Computed values

When CeCs2I3Br3 (space group P1, triclinic) is calculated with MS2 (remark: doubtful: it includes the strain energy of another functional's geometry), the alloy formation enthalpy from the P-3m1 parent compounds Cs2CeBr6 and Cs2CeI6 is 4.774 meV/atom.